Simulation summary

Compound, Space group, System, Theory, Remark, Result
SrTiO₃–BaZrO₃ perovskite superlattice with (111) orientation, -, "alternating 1 and 1 cation planes, zero stress", HSE06 on r²SCAN+rVV10 geometries, not checked against measurements, total energy relative to the perovskite end members (0.5 SrTiO₃ + 0.5 BaZrO₃) 142.7 meV per formula unit
diffusion of the O vacancy in bulk monoclinic ZrO2, -, charge state of the defect: 0, HSE06, the same calculation in r2SCAN missed its lab check; not relaxed in its magnetic state, migration energy barrier 1.73 eV
amorphous In-Zn oxide (In:Zn = 1:5), -, "O atom (bonded to 4 Zn; 3.24 Å from the defect) at interstitial H (charge -1; as a hydroxyl; nearest metals Zn at 2.4 Å, Zn at 2.5 Å, Zn at 2.7 Å, Zn at 2.8 Å and Zn at 2.8 Å)", r2SCAN, "not checked against measurements; a learned potential made the glass; it may ionize in a larger cell; metals trap two of the electrons, and in HSE06 such forms are almost never as stable as charge +1; without the cell's charged background, about 0.2 eV higher per unit of positive charge; with the core hole its sign may differ", "O 1s binding energy shift without final-state effects, relative to the O average in the defect-free film -0.04 eV; defect-induced initial-state shift in the O 1s binding energy of the same atom 0.08 eV"
CHOH* fragmentation step giving CH* + OH* on an Ir(100) slab, -, -, rev-vdW-DF2, -, stretched C-O bond length in the TS geometry (bond breaking) 1.78 Å; modulus of the imaginary harmonic frequency of the transition structure on a rigid slab 370 cm⁻¹; net Bader charge of the adsorbate at the transition state -0.42 e; ZPVE correction to the forward barrier height -0.05 eV
vacuum-separated Hf₀.₅Zr₀.₅O₂ (001) slab containing 5 cation planes and constructed from the tetragonal structure (space group P42/nmc), -, "Miller indices referred to a 3.6 × 3.6 × 5.2 Å cell, alternating Hf and Zr planes, clean surface", PBEsol on r²SCAN+rVV10 geometries, not checked against measurements; it may have no barrier to the lower form; only metastable, specific surface energy (mean of both faces) 1.39 J/m2; energy with respect to the bulk monoclinic (P21/c) phase 550.4 meV per cation; absolute value of the vacuum-level discontinuity across the film 0.01 eV
monoclinic arsenic triselenide, P2₁/c, Mn in an interstitial position, r²SCAN+rVV10 with HSE06 band edges, a lower state may be missing; less sure for a partly filled d or f shell, E(0/2+) - E_VBM 1.26 eV; E_CBM - E(0/2+) 0.73 eV; E(1-/0) - E_VBM 1.39 eV; E_CBM - E(1-/0) 0.61 eV
B atom adsorbed on the Rh(100) surface, -, -, rev-vdW-DF2, -, net Bader charge of the adsorbate 0.17 e; work function shift on adsorption at 1 adsorbate per 1.16 nm² 0.08 eV; ω_max of the adsorbate (harmonic) 569 cm⁻¹
HF-induced Si–N bond scission at the Si(OH)₂-NH unit of the silicon nitride model ring Si(OH)₂NH(SiH₂NH) in water, -, "adduct-free direct pathway, 1 M etchant, 3 added explicit waters", LC-ωPBE-D3(BJ)/SMD//B3LYP-D4, this method missed its lab check; ωB97M-V's Si-N barriers are far below those from measured etch rates, "effective activation Gibbs energy at 25 °C (maximum rise above the lowest preceding minimum, reactants included) 24.9 kJ mol⁻¹; decadic logarithm of the Eyring–Polanyi rate per bond in s⁻¹ at 25 °C with etchant at 1 mol dm⁻³ 8.4"
amorphous In-Ga oxide (In:Ga = 1:5), -, "O atom (bonded to 1 In and 2 Ga; 2.86 Å from the defect) at an O vacancy with one H 2.8 Å away (charge -1; as H on metal; the missing O was bonded to 3 Ga; the metals nearest to the vacant site are Ga at 1.5 Å, Ga at 1.7 Å, Ga at 2.2 Å, Ga at 3.2 Å and Ga at 3.3 Å)", r2SCAN, "such values missed their lab check; a learned potential made the glass; metals trap two of the electrons, and in HSE06 such forms are almost never as stable as charge +1", NQCC C_Q for ¹⁷O 5.27 MHz; asymmetry parameter of the nuclear quadrupole interaction 0.54
aluminum nitride, -, "Hf atom occupying an Al lattice site next to a Zn atom occupying an Al lattice site, lowest formation energy configuration for each q", DD-r²SCAN, not checked against measurements, "lowest principal value of the force dipole tensor at defect charge q = 0 (positive when it dilates the crystal) 11.7 eV; middle principal value of the elastic dipole tensor P_ij at q = 0 (positive = expands the crystal) 17.8 eV; elastic dipole tensor, max. principal value (q = 0, > 0 for expansion) 18.4 eV"
amorphous oxide of Ga and Zn in the atomic ratio 1:2, -, "O atom (bonded to 1 Ga and 2 Zn; 2.63 Å from the defect) at an O vacancy (charge 0; the missing O was bonded to 3 Ga and 1 Zn; nearest metals Ga at 1.6 Å, Ga at 1.7 Å, Ga at 2.1 Å, Zn at 2.4 Å and Ga at 3.1 Å)", LAK on r²SCAN geometries, such values missed their lab check; a learned potential made the glass, NQCC C_Q for ¹⁷O 4.20 MHz
gallium phosphide, -, "Si atom occupying a Ga lattice site next to a vacant Ga site, charge -1, spin 1/2, about C1 symmetry, nucleus: P with 3 Ga at 2.31 to 2.33 Å, 3.63 Å from the atom with the most spin", r²SCAN on HSE06 geometries, "rough, as it's sensitive to the k-mesh; the isotropic part lacks core polarization", isotropic ³¹P hyperfine coupling constant 35.5 MHz; ³¹P anisotropic hyperfine coupling constant b (A∥ = a + 2b) 5.51 MHz
hexagonal boron nitride, -, "C atom occupying a B lattice site next to a Mg atom occupying a B lattice site, at the measured lattice, charge +1, spin 1/2, about C1 symmetry, nucleus: N with 2 B at 1.40 to 1.41 Å and 1 Mg at 1.94 Å, 2.66 Å from the atom with the most spin", PBEsol on HSE06 geometries, -, isotropic hyperfine parameter A_iso of ¹⁴N 36.6 MHz; ¹⁴N dipolar HFCC A_dip (A∥ = A_iso + 2A_dip) 15.0 MHz; ¹⁴N quadrupole coupling constant e²qQ/h -1.15 MHz; site spin magnetisation (Voronoi-cell integration) 0.294 electrons
amorphous Ga-Zn oxide (Ga:Zn = 5:1), -, "Ga atom (bonded to 5 O; 2.82 Å from the defect) at interstitial H (charge -1; as H on metal; nearest metals Ga at 1.5 Å, Ga at 2.5 Å, Ga at 2.8 Å, Ga at 2.9 Å and Ga at 2.9 Å)", r2SCAN, such values missed their lab check; a learned potential made the glass; usually not the lowest form at this charge; includes a lasting rearrangement of the glass, ⁷¹Ga quadrupolar coupling constant C_Q 13.8 MHz; asymmetry parameter of the nuclear quadrupole interaction 0.48
"Si(100)-(2×1), with one H on each dimer atom", -, "etch step (*Si)2(*SiH)SnH + H(g) → (*Si)(*SiH)SnH2 + *Si• (H• breaking the Sn-Si back bond, from the Sn side; Sn in place of the reacting Si atom), 1.18 nm² cell", HSE06-D3(BJ)//r²SCAN+rVV10, not checked against measurements, energy of reaction (infinitely separated reactants to product) -0.74 eV
rutile titanium dioxide, P4₂/mnm, "Os atom occupying a Ti lattice site, charge -1, spin 1/2, about C2h symmetry, nucleus: O with 3 Ti at 1.92 to 2.03 Å, 4.09 Å from the atom with the most spin, mean of 4 alike", HSE06, "the sign means little, as η is near 1", electric quadrupole interaction constant eQV_zz/h of O-17 1.69 MHz; nuclear quadrupole coupling asymmetry η 0.95
amorphous oxide of In and Ga in the atomic ratio 1:2, -, "O atom (bonded to 2 In and 1 Ga; 3.49 Å from the defect) at an O vacancy holding two H (charge 0; as two H on metals; the missing O was bonded to 2 Ga; nearest metals Ga at 1.7 Å, Ga at 1.9 Å, Ga at 2.6 Å, In at 3.4 Å and In at 3.5 Å)", HSE06 on r²SCAN geometries, such values missed their lab check; a learned potential made the glass; includes a lasting rearrangement of the glass, NQCC C_Q for ¹⁷O 3.96 MHz
(101) face of α-cristobalite (SiO₂) bearing 4.9 single silanols (≡Si–OH) per square nanometre, -, "reaction O-WF5* + iPrOH → O-WF4(OiPr)* + HF (co-reactant's ligand exchange; following O-H* + WF6 → O-WF5* + HF; the grafted W is bonded to one O of the surface), cell area 1.63 nm²", transition-state theory on rev-vdW-DF2//r²SCAN+rVV10, r2SCAN+rVV10 missed its lab check on barriers, log_10 k(300 °C) for barrier crossing by the adsorbed reactant (k in s⁻¹) 4.1; log_10 k(400 °C) for barrier crossing by the adsorbed reactant (k in s⁻¹) 5.3
surface dissociation step SiHF* + * → SiF* + H* on Co/Si-terminated CoSi₂(110), -, -, optB88-vdW//rev-vdW-DF2, the same calculation in rev-vdW-DF2 missed its lab check, forward activation barrier from the adsorbed reactant 0.31 eV
Si₄O₅N₂/Si(001) interface with a nearby oxygen vacancy, -, "0.8 Å into the amorphous Si4O5N2 from interface 1, total charge 0, reaction: among the atoms of Si-Si + HF, a step that breaks F-H and forms Si-F and Si-H", HSE06, one path at one site in one model; an end point may not be fully relaxed; may include a change elsewhere in the stack; the products have a lower arrangement; not checked against measurements, energy change from the isolated neutral site and gaseous HF to the final state -2.55 eV
rhodium silicide, Pnma, "Ge hopping between interstitial positions, c > a > b", r2SCAN, not checked against measurements, "migration barrier E_m (∥ [010]) 1.05 eV; migration barrier within the (100) plane 1.36 eV; migration energy for three-dimensional diffusion 1.94 eV; formation energy of the highest transition state for Ge migration, referenced to bulk Ge 3.88 eV; E_int − E_min, with E_int for the true interstitial and E_min for the lowest-energy form, on a host site 1.03 eV; diffusion barrier between interstitial sites, excluding paths that rest on a host atom's site 0.88 eV"
gas-phase reaction between WOF₄ and Si₂H₆ yielding the addition product W(SiH₃O)(SiH₃)F₄, -, -, ωB97X-D3(BJ) (ωB97X-V for some structures), -, "ΔS‡ (298 K, 1 bar, singlet path, vs. separated reactants) -163.2 J/(mol K); zero-point energy correction to the activation enthalpy from separated reactants (singlet pathway) 7.7 kJ mol⁻¹"
hydroxylated α-Al₂O₃(0001) with a bridging OH density of 15.3 nm⁻², -, "band of the bend of OH bonded to two Al (the 3rd highest in wavenumber of 4 such; one mode per cell) at the reacting site after the step O-H* + Si(nPr)Cl3 → O-Si(nPr)Cl2* + HCl, 1.4 nm² surface cell", r²SCAN+rVV10, such values missed their lab check in r2SCAN+rVV10; the product may have lower forms, band position (harmonic approximation) 825 cm⁻¹; harmonic band position after H → D exchange 666 cm⁻¹
SiCl₄ adsorbed on the Si-terminated NiSi₂(111) surface precovered with 13.0 Si atoms/nm², -, supercell area of 1.15 nm², RPBE//rev-vdW-DF2, the same calculation in rev-vdW-DF2 missed its lab check on clean surfaces, chemisorption or physisorption energy (negative if bound) 0.24 eV; ΔΔE_ads vs. clean surface (positive = weaker binding) 0.01 eV